{"compound": "H/Si(111) (initially one H atop each surface Si) with 2.6 × 10¹⁴ cm⁻² of the H replaced by Br", "system": "recoil ejection of Br from the surface, primary knock-on atom Br in the topmost position, 1 Br–Si bond to the slab, directed along the normal toward vacuum, 1.15 nm² cell, 0 K", "method": "r2SCAN molecular dynamics", "remark": "not checked against measurements", "outward kinetic energy left to the Br once it has escaped (estimated after a recoil of 4.817 eV) [eV]": 0.19, "outward kinetic energy left to the Br once it has escaped (estimated after a recoil of 5.448 eV) [eV]": 0.97}
{"compound": "the third transition state in the aqueous cleavage of the Si-Si bond of SiH2(OH)-SiF3 (a cluster model of silicon) by HF2⁻", "system": "3 further explicit waters, etchant at 1 mol/L, associative path; at this point: Si-F forms and H transfer", "method": "ωB97M-V/SMD//B3LYP-D4", "intrinsic atomic orbital charge on the central Si [e]": 1.43, "intrinsic atomic orbital charge on the leaving Si [e]": 0.97, "Si-F Wiberg bond order (forming bond)": 0.19}
{"compound": "diamond-cubic germanium", "space_group": "Fd-3m", "system": "nearest-neighbor Sn_{Ge}–Si_{Ge} pair, at the measured lattice, charge 0, C3v symmetry, local vibrational mode: the 2nd highest of 2, mainly a stretch of Sn-Si", "method": "DFT (r2SCAN)", "harmonic wavenumber [cm-1]": 377, "harmonic wavenumber (64-site cell, one k-point) [cm-1]": 366, "harmonic wavenumber (³⁰Si in place of ²⁸Si at the defect's Si) [cm-1]": 367}
{"compound": "amorphous InGaZnO4", "system": "O atom (bonded to 2 In, 1 Ga and 1 Zn; 3.01 Å from the defect) at an O vacancy holding two H (charge 0; as two H on metals; the missing O was bonded to 2 In, 1 Ga and 1 Zn; nearest metals Ga at 2.1 Å, In at 2.2 Å, Zn at 2.3 Å, In at 2.5 Å and Zn at 3.2 Å)", "method": "DFT (r2SCAN)", "remark": "such values missed their lab check; a learned potential made the glass; the sign means little, as η is near 1", "quadrupole coupling C_Q of ¹⁷O [MHz]": -1.80, "field-gradient asymmetry η": 0.92}
{"compound": "reaction Ru(Me-amd)2(CO)2(g) + 3 HCHO(g) → Ru(s) + 2 C2H4(g) + 4 HCN(g) + 5 CO(g) + 6 H2(g)", "system": "Me-amd: N,N'-dimethylacetamidinate", "method": "optB88-vdW//rev-vdW-DF2", "remark": "this method missed its lab check, putting depositions too far uphill", "electronic reaction energy [eV]": 10.71, "reaction free energy with each gas at 1 bar (200 °C) [eV]": 0.31, "reaction free energy with each gas at 1 bar (300 °C) [eV]": -1.49, "reaction free energy with each gas at 1 bar (400 °C) [eV]": -3.29}
{"compound": "Sc3RuC4", "space_group": "C2/m", "system": "r2SCAN-optimized geometry with lattice parameters b < c < a", "method": "r2SCAN + Boltzmann transport with a constant mean free path", "remark": "not checked against measurements", "transverse orbital magnetoresistance Δρ/ρ (averaged over three axes, with field times mean free path at 100 T nm) [%]": 1.9, "transverse orbital magnetoresistance Δρ/ρ (averaged over three axes, with field times mean free path at 1000 T nm) [%]": 55, "longitudinal orbital magnetoresistance Δρ/ρ (averaged over three axes, with field times mean free path at 100 T nm) [%]": 0.89, "longitudinal orbital magnetoresistance Δρ/ρ (averaged over three axes, with field times mean free path at 1000 T nm) [%]": 16}
{"compound": "P substituting for Ti at the coincidence interface of C54 TiSi2(001) with Si-terminated 3C-SiC(111)", "system": "one solute atom per 0.59 nm², matched at 3:7 surface cells, rotated by 10.7°, SiC strained by 1.6% and 1%, with a the shortest axis and c the longest", "method": "DFT (PBEsol)", "remark": "the same calculation in r2SCAN missed its lab check; an idealized interface, with no sites tried inside the SiC; the two sides sheared, so it depends on the coverage; includes a transfer of charge that parted faces wouldn't have", "Rice-Wang change in the work of separation per solute atom (negative if embrittling) (solute on the SiC fracture surface) [eV]": -2.52}
{"compound": "rutile TiO2 with 2 Ti replaced by Y and 1 oxygen vacancy in a supercell of 8 formula units", "system": "most energetically favorable configuration examined, (101) film epitaxially constrained to the SnO2 lattice, symmetry P1, ideal rutile parent-cell axes", "method": "DFT (LDA)", "remark": "not checked against measurements; undoped rutile TiO2 comes out much too soft; includes local shifts around the defects", "mean polar displacement of Ti along a [Å]": 0.077, "mean polar displacement of Ti along b [Å]": 0.077, "mean polar displacement of Ti along c [Å]": 0.002, "ionic polarization from formal charges [μC/cm²]": 9.3}
{"compound": "hydroxylated bixbyite In2O3(111) (3.4 bridging OH per nm²) with adsorbed ZrCl4", "system": "coverage 0.56 per nm², reacted: split into ZrCl3 (on In and O) and Cl (on In), 1 Zr-Cl bond opened", "method": "HSE06-D3//r2SCAN+rVV10", "remark": "not checked against measurements; other products may be lower", "reactive adsorption energy from the gas (negative if exothermic) [eV]": -3.73}
{"compound": "Si dangling-bond center (•Si≡N3) with its Si replaced by Sb near the interface between SiO2 and the underlying Si3N4", "system": "2.0 angstroms inside the Si3N4 (amorphous) from interface 1", "method": "TASK", "remark": "one site in one model; shallow levels aren't counted; the defect moves or rebonds away from this site", "stable charge with the Fermi level at the VBM of amorphous Si3N4 [e]": 0.00, "stable charge with the Fermi level at the CBM of amorphous Si3N4 [e]": -2}
{"compound": "Xe–Cs pair (neutral atoms, isolated)", "system": "lowest state found, referenced to the free atoms", "method": "scalar-relativistic ωB97M-V", "remark": "not checked against measurements", "interaction energy (0.8 Å apart) [eV]": 829.5, "interaction energy (0.9 Å apart) [eV]": 541.7, "interaction energy (1 Å apart) [eV]": 362.2, "interaction energy (1.1 Å apart) [eV]": 251.2, "interaction energy (1.2 Å apart) [eV]": 179.3, "interaction energy (1.3 Å apart) [eV]": 130.6}
{"compound": "amorphous 1:1:2 indium-gallium-zinc oxide", "system": "Zn atom (bonded to 4 O; 2.88 Å from the defect) at interstitial H (charge -1; as a hydroxyl; nearest metals Zn at 2.5 Å, In at 2.6 Å, Zn at 2.6 Å, Zn at 2.9 Å and Zn at 3.0 Å)", "method": "LAK on r2SCAN geometries", "remark": "such values missed their lab check; a learned potential made the glass; it may ionize in a larger cell; metals trap two of the electrons, and in HSE06 such forms are almost never as stable as charge +1; includes a lasting rearrangement of the glass", "quadrupole coupling C_Q of ⁶⁷Zn [MHz]": -16.0}
{"compound": "the reaction IrCp(CO)2* + O* → IrCp(CO)* + CO2* on Ir(211)", "method": "r2SCAN+rVV10//rev-vdW-DF2", "remark": "the same calculation in rev-vdW-DF2 missed its lab check; a pose with a barely broken bond is lower; a lower path, on which other bonds change too, may exist; only an estimate, as no saddle converged", "activation barrier from the separately adsorbed reactants [eV]": 1.96}
{"compound": "HfNi3", "space_group": "R-3m", "system": "relaxed using the r2SCAN functional", "method": "r2SCAN + Boltzmann transport with a constant mean free path", "remark": "this method missed its lab check; the mean Hall coefficient's sign depends on the scattering that is assumed; the bands' parts of the mean Hall coefficient nearly cancel, so unequal scattering could change even its sign; so anisotropic that a polycrystal's value can lie far from the mean", "ordinary weak-field Hall coefficient at 295 K (negative if electron-like) (field along a) [×10⁻¹⁰ m³/C]": -9.32, "ordinary weak-field Hall coefficient at 295 K (negative if electron-like) (field along c) [×10⁻¹⁰ m³/C]": 15.2, "ordinary weak-field Hall coefficient at 295 K (negative if electron-like) (averaged over directions) [×10⁻¹⁰ m³/C]": -1.16}
{"compound": "amorphous 3:1:2 indium-gallium-zinc oxide", "system": "O atom (bonded to 2 In and 1 Zn; 3.42 Å from the defect) at an O vacancy (charge 0; the missing O was bonded to 1 In, 2 Ga and 1 Zn; nearest metals In at 1.7 Å, Ga at 2.0 Å, Zn at 2.1 Å, Ga at 2.2 Å and In at 3.7 Å)", "method": "HSE06 on r2SCAN geometries", "remark": "such values missed their lab check; a learned potential made the glass; it may ionize in a larger cell", "quadrupole coupling C_Q of ¹⁷O [MHz]": 5.36}
{"compound": "bulk solid phase of GaF3", "space_group": "R-3c", "system": "etch reaction GaF3(s) + 2 Hhfac(g) → GaF(hfac)2(g) + 2 HF(g)", "method": "rev-vdW-DF2//r2SCAN+rVV10", "remark": "only r2SCAN+rVV10 has a lab check's verdict", "overall reaction energy per atom removed [eV]": 1.43}